Computed values

Calculations on P6₃/mmc Zr₂N₂S(0001)/P6₃mc ZnO(0001)A, lattice match 2 with r2SCAN+rVV10 with HSE06 band edges yield a VBM of Zr₂N₂S relative to ZnO of 2.06 eV and a CBM of Zr₂N₂S relative to ZnO of 0.968 eV.